First-principles data

compound & case & theory & remark & result \\
\hline
the reaction RuHF4* + H* → RuF4* + H2* on Al/Ru-terminated RuAl(110) & - & optB88-vdW//rev-vdW-DF2 & the same calculation in rev-vdW-DF2 missed its lab check; only an estimate, as no saddle converged & activation energy E$_{a}$ (reference: reactants adsorbed separately) 1.28 eV \\
CH$_{3}$OH(ads) → CH$_{2}$OH(ads) + H(ads) on Ir(111) at a PF$_{3}$ precoverage of 2.9 nm⁻² & periodic surface cell of 1.03 square nanometres & harmonic transition-state theory on rev-vdW-DF2 & this method missed its lab check on clean surfaces' barriers & lg(k$_{fwd}$/s⁻¹) at 200 °C 6.3; lg(k$_{fwd}$/s⁻¹) at 300 °C 7.5; lg(k$_{fwd}$/s⁻¹) at 400 °C 8.3; base-10 logarithm of the per-site reverse rate constant in s⁻¹ at 300 °C and unit coverages 5.7 \\